Computed values

We ran transition-state theory on r²SCAN+rVV10 on the reaction Si-CH3 + NH3 → Si-NH2 + CH4 of one molecule with one Si-CH3 bond in amorphous hydrogenated silicon carbonitride (a-SiCN:H) containing 39 at.% hydrogen (Si36N22C28H54 model) (at one 1.86 Å bond picked for a low transition state, with the attacked Si bonded to 2 N and 2 C, and the leaving C to 3 H and 1 Si at angles of 110°, 111° and 112° to the bond) (remark: not checked against measurements; the glass is a bond-switching model; no tunnelling or back reaction) and found that its log₁₀(k_0/s⁻¹) at 900 °C, with the zero-point term absorbed into the prefactor k_0 is 11.5.

When the reaction Si-F + H2O → Si-OH + HF of one molecule with one Si-F bond in fluorosilicate glass (SiOF) with 7 atomic percent fluorine (model composition Si36F8O68) (at one 1.58 Å bond picked for a low product, with the attacked Si bonded to 1 F and 3 O, and the leaving F to 1 Si) is calculated with transition-state theory on r²SCAN+rVV10 (remark: not checked against measurements; the glass is a bond-switching model; no tunnelling or back reaction), the log₁₀(k_0/s⁻¹) at 25 °C, with the zero-point term absorbed into the prefactor k_0 is 11.6, the log10 of the rate constant in s⁻¹ from the pre-reaction complex at 400 °C is -0.6, the log10 of the number of reactions per bond per second at 400 °C when equilibrated with the gas at 1 bar is -2.4, the log₁₀(k_0/s⁻¹) at 400 °C, with the zero-point term absorbed into the prefactor k_0 is 10.7, the log10 of the rate constant in s⁻¹ from the pre-reaction complex at 900 °C is 3.9 and the log10 of the number of reactions per bond per second at 900 °C when equilibrated with the gas at 1 bar is 0.7.

We ran transition-state theory on r²SCAN+rVV10 on the reaction Si-Si + H2O → Si-OH + H-Si of one molecule with one Si-Si bond in silicon-rich a-SiN:H ([H] = 13 at.%, cell composition Si52N56H16) (at one 2.37 Å bond picked for a low product, with the attacked Si bonded to 3 N and 1 Si, and the leaving Si to 3 N and 1 Si at angles of 98°, 98° and 117° to the bond) (remark: not checked against measurements; the glass is a bond-switching model; no tunnelling or back reaction) and found that its log₁₀(k_0/s⁻¹) at 25 °C, with the zero-point term absorbed into the prefactor k_0 is 15.2, its log10 of the rate constant in s⁻¹ from the pre-reaction complex at 400 °C is 0.2, its log10 of the number of reactions per bond per second at 400 °C when equilibrated with the gas at 1 bar is -12.1, its log₁₀(k_0/s⁻¹) at 400 °C, with the zero-point term absorbed into the prefactor k_0 is 13.9, its log10 of the rate constant in s⁻¹ from the pre-reaction complex at 900 °C is 5.6 and its log10 of the number of reactions per bond per second at 900 °C when equilibrated with the gas at 1 bar is -4.9.

We ran transition-state theory on r²SCAN+rVV10 on the reaction Si-O + H2O → Si-OH + H-O of one molecule with one Si-O bond in Na2Si2O5 with an amorphous structure (at one 1.57 Å bond picked for a low transition state, with the attacked Si bonded to 4 O, and the leaving O to 1 Si and 3 Na at angles of 119°, 119° and 120° to the bond) (remark: not checked against measurements; a learned potential made the glass; other bonds change too; includes the molecule's move from another atom, where it may react more easily; the attacked bond doesn't fully break; no tunnelling or back reaction) and found that its log₁₀(k_0/s⁻¹) at 25 °C, with the zero-point term absorbed into the prefactor k_0 is 13.3, its log₁₀(k_0/s⁻¹) at 400 °C, with the zero-point term absorbed into the prefactor k_0 is 13.0 and its log₁₀(k_0/s⁻¹) at 900 °C, with the zero-point term absorbed into the prefactor k_0 is 12.9.

When the reaction Si-OH + HCl → Si-Cl + H2O of one molecule with one Si-OH bond in amorphous SiO2 with one OH group to six Si (modelled as Si36O75H6) (at one 1.62 Å bond picked as typical, with the attacked Si bonded to 4 O, and the leaving O to 1 H and 1 Si at an angle of 114° to the bond) is calculated with transition-state theory on r²SCAN+rVV10 (remark: not checked against measurements; the glass is a bond-switching model; the highest of 2 saddles; no tunnelling or back reaction), the log₁₀(k_0/s⁻¹) at 900 °C, with the zero-point term absorbed into the prefactor k_0 is 12.0.

When the reaction Si-O + HF → Si-F + H-O of one molecule with one Si-O bond in organosilicate glass (SiCOH) with one methyl group to each Si (modelled as Si22C22O33H66) (at one 1.64 Å bond picked for a low transition state, with the attacked Si bonded to 2 O and 2 C, and the leaving O to 2 Si at an angle of 137° to the bond) is calculated with transition-state theory on r²SCAN+rVV10 (remark: not checked against measurements; the glass is a bond-switching model; the highest of 2 saddles; no tunnelling or back reaction), the log₁₀(k_0/s⁻¹) at 25 °C, with the zero-point term absorbed into the prefactor k_0 is 12.7, the log10 of the rate constant in s⁻¹ from the pre-reaction complex at 400 °C is 4.2, the log10 of the number of reactions per bond per second at 400 °C when equilibrated with the gas at 1 bar is 0.9, the log₁₀(k_0/s⁻¹) at 400 °C, with the zero-point term absorbed into the prefactor k_0 is 12.3, the log10 of the rate constant in s⁻¹ from the pre-reaction complex at 900 °C is 7.5 and the log10 of the number of reactions per bond per second at 900 °C when equilibrated with the gas at 1 bar is 2.9.

When the reaction P=O + HF → P(F)-OH of one molecule with one P=O bond in borophosphosilicate glass (BPSG) with 3 B and 2 P atoms per 14 Si atoms (Si28B6P4O75 cell) (at one 1.46 Å bond picked for a low transition state and for a low product, with the attacked P bonded to 4 O, and the double bond's O to 1 P) is calculated with transition-state theory on r²SCAN+rVV10 (remark: not checked against measurements; the glass is a bond-switching model; other bonds change too; the highest of 2 saddles; no tunnelling or back reaction), the log₁₀(k_0/s⁻¹) at 25 °C, with the zero-point term absorbed into the prefactor k_0 is 13.6, the log10 of the rate constant in s⁻¹ from the pre-reaction complex at 400 °C is 9.0, the log10 of the number of reactions per bond per second at 400 °C when equilibrated with the gas at 1 bar is 5.3, the log₁₀(k_0/s⁻¹) at 400 °C, with the zero-point term absorbed into the prefactor k_0 is 12.9, the log10 of the rate constant in s⁻¹ from the pre-reaction complex at 900 °C is 10.5 and the log10 of the number of reactions per bond per second at 900 °C when equilibrated with the gas at 1 bar is 5.3.

We ran transition-state theory on r²SCAN+rVV10 on the reaction Si-O + H2O → Si-OH + H-O of one molecule with one Si-O bond in hybrid organosilica glass (SiCOH) with CH2 substituted for one in four bridging oxygens (simulation cell Si32C16O48H32) (at one 1.63 Å bond picked for a low transition state, with the attacked Si bonded to 4 O, and the leaving O to 2 Si at an angle of 134° to the bond) (remark: not checked against measurements; the glass is a bond-switching model; no tunnelling or back reaction) and found that its log₁₀(k_0/s⁻¹) at 900 °C, with the zero-point term absorbed into the prefactor k_0 is 11.1.

We ran transition-state theory on r²SCAN+rVV10 on the reaction Si-H + NH3 → Si-NH2 + H2 of one molecule with one Si-H bond in hydrogenated amorphous silicon nitride (a-SiN:H, 20 at.% H, Si44N62H26 supercell) (at one 1.48 Å bond picked as typical, with the attacked Si bonded to H at 1.48, N at 1.71, N at 1.75 and N at 1.75 Å, and the leaving H to 1 Si) (remark: not checked against measurements; the glass is a bond-switching model; the highest of 2 saddles; rough, as the saddle's unstable mode wasn't resolved; no tunnelling or back reaction) and found that its log₁₀(k_0/s⁻¹) at 25 °C, with the zero-point term absorbed into the prefactor k_0 is 12.0, its log10 of the rate constant in s⁻¹ from the pre-reaction complex at 400 °C is -3.0, its log10 of the number of reactions per bond per second at 400 °C when equilibrated with the gas at 1 bar is -10.7, its log₁₀(k_0/s⁻¹) at 400 °C, with the zero-point term absorbed into the prefactor k_0 is 11.8, its log10 of the rate constant in s⁻¹ from the pre-reaction complex at 900 °C is 3.1 and its log10 of the number of reactions per bond per second at 900 °C when equilibrated with the gas at 1 bar is -4.5.

We ran transition-state theory on r²SCAN+rVV10 on the reaction Si-O + HF → Si-F + H-O of one molecule with one Si-O bond in Si40O40N18C10H14 model of amorphous SiOCN with 11 at.% hydrogen (at one 1.65 Å bond picked for a low transition state, with the attacked Si bonded to 1 O, 2 N and 1 C, and the leaving O to 2 Si at an angle of 121° to the bond) (remark: not checked against measurements; the glass is a bond-switching model; the highest of 2 saddles; no tunnelling or back reaction) and found that its log₁₀(k_0/s⁻¹) at 900 °C, with the zero-point term absorbed into the prefactor k_0 is 12.0.

We ran transition-state theory on r²SCAN+rVV10 on the reaction Si-O + HF → Si-F + H-O of one molecule with one Si-O bond in Si2N2O with an amorphous structure (at one 1.61 Å bond picked as typical, with the attacked Si bonded to 3 O and 1 N, and the leaving O to 2 Si at an angle of 122° to the bond) (remark: not checked against measurements; a learned potential made the glass; other bonds change too; the highest of 2 saddles; the attacked bond doesn't fully break; no tunnelling or back reaction) and found that its log₁₀(k_0/s⁻¹) at 25 °C, with the zero-point term absorbed into the prefactor k_0 is 13.5, its log10 of the rate constant in s⁻¹ from the pre-reaction complex at 400 °C is -0.1, its log10 of the number of reactions per bond per second at 400 °C when equilibrated with the gas at 1 bar is -4.7, its log₁₀(k_0/s⁻¹) at 400 °C, with the zero-point term absorbed into the prefactor k_0 is 12.9, its log10 of the rate constant in s⁻¹ from the pre-reaction complex at 900 °C is 5.2 and its log10 of the number of reactions per bond per second at 900 °C when equilibrated with the gas at 1 bar is -0.5.

When the reaction Si-CH3 + H2 → Si-H + CH4 of one molecule with one Si-CH3 bond in organosilicate glass (SiCOH) with two methyl groups to three Si (modelled as Si27C18O45H54) (at one 1.83 Å bond picked as typical, with the attacked Si bonded to 3 O and 1 C, and the leaving C to 3 H and 1 Si at angles of 109°, 110° and 113° to the bond) is calculated with transition-state theory on r²SCAN+rVV10 (remark: not checked against measurements; the glass is a bond-switching model; other bonds change too; no tunnelling or back reaction), the log₁₀(k_0/s⁻¹) at 900 °C, with the zero-point term absorbed into the prefactor k_0 is 8.3.

When the reaction Ta-O + H2 → Ta-H + H-O of one molecule with one Ta-O bond in Ta2O5 with an amorphous structure (at one 2.02 Å bond picked as typical, with the attacked Ta bonded to 6 O, and the leaving O to 2 Ta at an angle of 167° to the bond) is calculated with transition-state theory on r²SCAN+rVV10 (remark: not checked against measurements; a learned potential made the glass; reducing the cations instead may be far more favourable; the attacked bond doesn't fully break; a higher saddle may lie on the way; no tunnelling or back reaction), the log₁₀(k_0/s⁻¹) at 25 °C, with the zero-point term absorbed into the prefactor k_0 is 9.5, the log₁₀(k_0/s⁻¹) at 400 °C, with the zero-point term absorbed into the prefactor k_0 is 10.2 and the log₁₀(k_0/s⁻¹) at 900 °C, with the zero-point term absorbed into the prefactor k_0 is 10.3.

When the reaction Si-H + H2 → Si-H + H2 of one molecule with one Si-H bond in hydrogenated amorphous SiC with 42 atomic percent hydrogen (simulated as Si40C44H60) (at one 1.48 Å bond picked as typical, with the attacked Si bonded to H at 1.48, C at 1.84, C at 1.88 and C at 1.95 Å, and the leaving H to 1 Si) is calculated with transition-state theory on r²SCAN+rVV10 (remark: not checked against measurements; the glass is a bond-switching model; other bonds change too; no tunnelling or back reaction), the log₁₀(k_0/s⁻¹) at 25 °C, with the zero-point term absorbed into the prefactor k_0 is 11.1, the log10 of the rate constant in s⁻¹ from the pre-reaction complex at 400 °C is -9.3, the log10 of the number of reactions per bond per second at 400 °C when equilibrated with the gas at 1 bar is -14.8, the log₁₀(k_0/s⁻¹) at 400 °C, with the zero-point term absorbed into the prefactor k_0 is 10.9, the log10 of the rate constant in s⁻¹ from the pre-reaction complex at 900 °C is -0.9 and the log10 of the number of reactions per bond per second at 900 °C when equilibrated with the gas at 1 bar is -5.7.

When the reaction Zr-O + H2O → Zr-OH + H-O of one molecule with one Zr-O bond in Zr2Al2O7 with an amorphous structure (at one 2.28 Å bond picked as typical, with the attacked Zr bonded to 8 O, and the leaving O to 2 Al and 2 Zr at angles of 99°, 102° and 135° to the bond) is calculated with transition-state theory on r²SCAN+rVV10 (remark: not checked against measurements; a learned potential made the glass; other bonds change too; the highest of 2 saddles; rough, as the saddle's unstable mode wasn't resolved; the attacked bond doesn't fully break; a higher saddle may lie on the way; no tunnelling or back reaction), the log₁₀(k_0/s⁻¹) at 25 °C, with the zero-point term absorbed into the prefactor k_0 is 12.6, the log₁₀(k_0/s⁻¹) at 400 °C, with the zero-point term absorbed into the prefactor k_0 is 12.7 and the log₁₀(k_0/s⁻¹) at 900 °C, with the zero-point term absorbed into the prefactor k_0 is 12.8.

We ran transition-state theory on r²SCAN+rVV10 on the reaction Si-O + H2 → Si-H + H-O of one molecule with one Si-O bond in OSG (SiCOH) with one methyl group per three Si atoms (modeled as Si30C10O55H30) (at one 1.61 Å bond picked as typical, with the attacked Si bonded to 4 O, and the leaving O to 2 Si at an angle of 142° to the bond) (remark: not checked against measurements; the glass is a bond-switching model; no tunnelling or back reaction) and found that its log₁₀(k_0/s⁻¹) at 25 °C, with the zero-point term absorbed into the prefactor k_0 is 9.0, its log10 of the rate constant in s⁻¹ from the pre-reaction complex at 400 °C is -11.2, its log10 of the number of reactions per bond per second at 400 °C when equilibrated with the gas at 1 bar is -13.5, its log₁₀(k_0/s⁻¹) at 400 °C, with the zero-point term absorbed into the prefactor k_0 is 9.1, its log10 of the rate constant in s⁻¹ from the pre-reaction complex at 900 °C is -2.7 and its log10 of the number of reactions per bond per second at 900 °C when equilibrated with the gas at 1 bar is -4.9.